DFT results

We ran DFT-r2SCAN on Na$_{3}$LiPb$_{3}$O$_{8}$ (#166) and found that its absolute value of the nuclear quadrupole coupling constant of lithium is 0.067 MHz, its highest nuclear quadrupole resonance frequency of lithium is 0.033 MHz, its EFG V$_{zz}$ (Pb) is 30.6 ×10²¹ V/m² and its EFG asymmetry parameter η at the Pb site is 0.29.
We ran DFT-r2SCAN on LaMg6Ge2 (P4/mmm) and found that its absolute value of the nuclear quadrupole coupling constant of germanium is 43.4 MHz and its highest nuclear quadrupole resonance frequency of germanium is 7.24 MHz.